First-principles data

According to r2SCAN+U, the (0001) surface of KCr(TeO3)2 (R3) has a surface energy of 0.12 J/m².
According to Boltzmann equation in the hybrid HSE06, NbSbO5 (P21/c) has a share of the lattice thermal conductivity that is tunnelling between modes at 300 K by the Boltzmann equation in HSE06 of 4.00 %, a ratio of the best direction's lattice thermal conductivity to the worst's at 300 K by the Boltzmann equation in HSE06 of 1.95, a lattice thermal conductivity in its worst direction at 300 K by the Boltzmann equation in HSE06 of 8.60 W/(m K), a mean width of the phonons, as a share of their frequency, at 300 K by the Boltzmann equation in HSE06 of 1.10 % and a mean lattice thermal conductivity in HSE06 at 300 K of 13.1 W/(m K).
According to Meep, on r2SCAN with the gap of HSE06, Ba4CaTiNb2O12 (R3m) has a wire-grid extinction ratio at 193 nm of 36.0 dB and a wire-grid transmittance at 193 nm of 27 %.
At the DFT (r2SCAN) level, Po2Te (C2) shows a formation energy of -0.04 eV per atom.
At the DFT (PBEsol) level, La5InS4 (I4/m) shows a volume of 26.2 Å³ per atom.
At the r2SCAN+U level, Sr2W2O7 (C2/c) shows a formation energy of -2.69 eV per atom.
According to DFT (r2SCAN), HgAlSbTe (R3m) has a calculated least direct gap of 0.55 eV.
At the r2SCAN+U level, the (310) surface of spinel ZnFe2O4 (Fd-3m) shows a surface energy of 1.44 J/m².
At the DFT (r2SCAN) level, TlAsO3 (P21/c) shows a calculated band gap of 3.43 eV.
At the DFT (r2SCAN) level, TaNb5InSb (Cmmm) shows a net magnetic moment of 0.00 μB per atom.
According to r2SCAN+U, BaCu2GeO4 (I41/acd) (temperature: 300) has a lattice thermal conductivity along c at 300 K by the Boltzmann equation in r2SCAN+U of 2.04 W/(m K).
According to DFT (r2SCAN), Pd2PtAl6 (Immm) has a least plasma energy over polarisations of 6.85 eV, a ratio of the second-greatest to the greatest of the three principal plasma energies of 0.95, a share of sunlight that a flat surface absorbs of 16 %, a transmittance of daylight through a film 10 nm thick of 57 %, a plasmonic quality −ε1/ε2 at 532 nm of 3.66 and a reflectance at 532 nm of 85 %.